DFT results

[PET-OMAD-S (machine-learned potential)] ordered BeSe₀.₂₅S₀.₇₅ in P-43m: bulk modulus B0 = 88 GPa